Simulation summary

Cu2PO4 (P-1) by HSE06 => calculated smallest direct band-gap energy E_g,dir 1.07 eV
neptunium vanadium chloride Np2VCl8 (#12) by r²SCAN+U+rVV10 => depth of the other spin channel's band edge below the valence band maximum 0.16 eV, fully spin-polarised energy range at the bottom of the conduction band 0.77 eV
MnIn2Se3S (#1) by r²SCAN+rVV10 => occupied Se 4p band centre relative to the VBM -2.30 eV, electron occupation of the 3p subshell per sulfur atom 4.8, occupied S 3p band centre relative to the VBM -2.65 eV
Sr5YIn6 (Immm) by r2SCAN => reflectivity at 450 nm 60 %, reflectivity at 550 nm 59 %, reflectivity at 633 nm 60 %, reflectivity at 650 nm 60 %
cesium lead chloride Cs2PbCl6 (#225) by r²SCAN+rVV10 shifted to the HSE06 gap => α_direct at λ = 589 nm 0.00 per μm, theoretical maximum power conversion efficiency of a 0.5 μm thick solar cell from direct absorption 7.1 %
RbLiTeI6 (#149) by r²SCAN+rVV10 => calculated minimum vertical band gap in the presence of SOC 1.71 eV
holmium platinum germanide HoPtGe (#62) by r2SCAN => average Bader volume of Ho 15.3 Å³, average Bader volume of Pt 24.3 Å³, average Bader volume of Ge 17.5 Å³
SrPd3Al2 (P6/mmm) by r2SCAN => ε_2 at 3 eV excluding the intraband (Drude) term 4.3, ε_2 at 5 eV excluding the intraband (Drude) term 5.3